## TiSeS (#11)
r²SCAN+rVV10 results
plasmonic figure of merit −ε′/ε″ at 633 nm: 0.13
solar absorptance αs (opaque): 58 %
T_vis of a 10 nm film: 48 %
bandwidth of hyperbolic dispersion: 0.00 eV
average interband ε₂ between 800 and 2500 nm: 13

## TaIrSe4 (#8)
r²SCAN+rVV10 results
stiffness coefficient c46: -10.4 GPa

## Ni14PtAu (#38)
r2SCAN meta-GGA results
minimum Ni–Ni interatomic distance: 2.43 Å
shortest Ni–Au distance: 2.52 Å
shortest Ni–Pt distance: 2.52 Å

## Ca4Cu5P6 (Cmcm)
r2SCAN meta-GGA results
average Bader charge of Ca: 1.41 e
average Bader charge of Cu: 0.19 e
average Bader charge of P: -1.10 e

## Sc2TaRu3 (#65)
r2SCAN meta-GGA results
stiffness coefficient c44: 82.0 GPa
stiffness coefficient c55: 77.3 GPa
stiffness coefficient c66: 123 GPa

## Ti5Zn2Ga (#139)
r2SCAN meta-GGA results
ωp: 3.42 eV
Fermi-surface rms average of vF: 3.36 ×10⁵ m/s
λ × ρ0: 15.4 ×10⁻¹⁶ Ω m²
plasma frequency along the direction where it is lowest: 2.03 eV
largest principal plasma frequency: 3.94 eV
ρ × λ (best axis): 12.1 ×10⁻¹⁶ Ω m²

## ScRuSbO6 (#102)
r2SCAN meta-GGA results
mean atomic volume: 11 Å3/atom

## Sr2RhIrAl4 (#38)
r2SCAN meta-GGA results
formation energy from the elements: -0.7 eV/atom

## MgTiRhIr (#216)
r2SCAN meta-GGA results
wavelength at the reflectance minimum: 390 nm
reflectance at the dip: 47 %

## LaScPd2Sn2 (P-3m1)
r2SCAN meta-GGA results
real relative permittivity (n² − k²) at 633 nm: 5.4
ε2 at 633 nm: 12

## La6Sb4O12Se3 (#227)
r2SCAN meta-GGA results
slope of Eg versus pressure: -20.9 meV/GPa
theoretical change in band gap per unit volumetric strain: 1.87 eV
theoretical derivative of the smallest direct gap with respect to ln V: 1.87 eV
bulk modulus B: 89.3 GPa

## La2RuPd (#123)
r2SCAN meta-GGA results
small-sphere absorption in water over the 400–700 nm range: 14 μm²/μm³
small-sphere absorption in water over the 700–1350 nm range: 4.8 μm²/μm³

## SrZnVF6 (P312)
r²SCAN+U results
energy offset ΔE to the next same-spin valence band: 0.00 eV

## Sr3Ta4O12F2 (#166)
r2SCAN meta-GGA results
E_above_hull: 23 meV/atom
cohesive energy per atom: 6.89 eV/atom
crystallographic density Dx: 6.86 g cm⁻³
SOC-corrected formation energy: -3.405 eV/atom

## Zn6P5 (#167)
r2SCAN meta-GGA results
mean atomic volume: 17 Å3/atom

## BaNi2Ge (Pmmn)
r2SCAN meta-GGA results
(ρλ)_max (worst transport axis): 92.3 ×10⁻¹⁶ Ω m²